Simulation summary

Compound, Symmetry, Case, Theory, Remark, Result
Ge substituted at the W position in non-crystalline W39Si23N38, -, site average, r2SCAN, a learned potential made the glass, QTAIM charge of Ge 0.22 e; Bader atomic volume of Ge 15.0 Å^3; μ(Ge) 0 Bohr magnetons; nearest-neighbor distance of Ge 2.07 angstrom
bare Si0.5Ge0.5(100) in the p(2×2) buckled-dimer reconstruction, -, "surface Ge atom (bonded to 3 Si, and to Ta of the adsorbate; 0.4 Å below the adsorbate-free surface's top heavy atom) beside intact adsorbed TaCl5, coverage 0.82 × 10¹⁴ cm⁻²", r2SCAN on r2SCAN+rVV10 geometries, "one random arrangement of the alloy; partly dissociated, with a bond stretched by over 18%", "Bader atomic charge q(Ge) in the electronic ground state -0.34 e; Ge Bader charge (core-hole state, incl. hole charge) -0.97 e"
Ti2AlN, P63/mmc, Ge on Al's site, r2SCAN, -, q_Bader(Ge) -1.51 e; Ge magnetic moment 0 Bohr magnetons; trace of the relaxation volume tensor -2.3 Å^3; minimum Ge-Ti distance 2.79 angstrom; minimum Ge-Al distance 3.02 angstrom
alpha-quartz GeO2, P3121, "vacancy of O next to a vacancy of O, charge +2", r2SCAN, the vacancy's electrons may be shared out unevenly, Bader charge on a single Ge atom at 7.4 Å from the defect centre 2.49 e
additional germanium atom in the amorphous ZrB2 matrix, -, "seeded in the largest open-volume sites and relaxed, site-averaged", r2SCAN, a learned potential made the glass, Bader charge of Ge at the saddle point of the lowest-barrier hop -0.56 e; V_Bader(Ge) at the lowest-barrier saddle point 18.1 Å^3; Ge magnetic moment at the saddle point of the easiest hop 0 Bohr magnetons; Ge nearest-neighbor distance in the transition state of the easiest hop 2.07 angstrom
IrSi, "Pnma, orthorhombic", "Ge diffusing by the vacancy mechanism, Si-substitutional, in a pair with V_Si, axes chosen so that c > a > b", r2SCAN, -, net Bader charge of the Ge atom in the transition state 0.50 e; magnetic moment of Ge at the transition state 0 Bohr magnetons; saddle-point relaxation volume 0.9 Å^3; minimum Ge-Si distance at the transition state 2.42 angstrom; minimum Ge-Ir distance at the transition state 2.44 angstrom